Task: estimate the HISS result for TmIn3 (Pm-3m).
Answer: average DOS within approximately ±0.2 eV of the Fermi level 0.278 states/eV per atom, spin polarization near the Fermi level 1.25 % and largest local magnetic moment (spin contribution) 1.035 μB

Task: estimate the r2SCAN result for Cd4SnSe2Te3 (R-3m) (cell parameters taken from Pb4SnSe2Te3) (remark: doubtful).
Answer: average DOS within approximately ±0.2 eV of the Fermi level 0.277 states/eV per atom

Task: estimate the PBEsol result for SrCoCuZn (R3m).
Answer: average DOS within approximately ±0.2 eV of the Fermi level 0.764 states/eV per atom, mean magnitude of the group velocity on the Fermi surface 3.068 10⁵ m/s, spin polarization near the Fermi level -18.54 % and largest local magnetic moment (spin contribution) 0.409 μB

Q: What does HSE06 give for CaCu2Ga (R-3m) (cell parameters taken from CaCu2Al)?
A: The average DOS within approximately ±0.2 eV of the Fermi level is 0.338 states/eV per atom, the mean magnitude of the group velocity on the Fermi surface is 8.780 10⁵ m/s, the G_VRH is 30.32 GPa, the modulus of elasticity (Hill average) is 76.33 GPa, the C11 is 143.2 GPa and the C12 is 45.57 GPa.

Task: estimate the HSE12s result for Rh5Cu2 (Immm) (+2.4% axial strain along [001] at fixed cross-section).
Answer: average DOS within approximately ±0.2 eV of the Fermi level 0.722 states/eV per atom, ΔE vs. the undeformed cell 7.837 meV per atom and uniaxial stress σ (positive in tension) 7.672 GPa

Q: What does HSE06 give for Rh2Pt2Cu3 (C2/m)?
A: The average DOS within approximately ±0.2 eV of the Fermi level is 0.573 states/eV per atom.

Q: What does PBEsol+SOC give for Gd2MnIr4As3 (P-4m2)?
A: The average DOS within approximately ±0.2 eV of the Fermi level is 0.514 states/eV per atom, the largest local magnetic moment (spin contribution) is 6.717 μB and the largest absolute orbital contribution to an atom's magnetic moment is 0.080 μB.

Q: What does LDA give for NbIrCuAl (P42/mmc)?
A: The average DOS within approximately ±0.2 eV of the Fermi level is 0.553 states/eV per atom.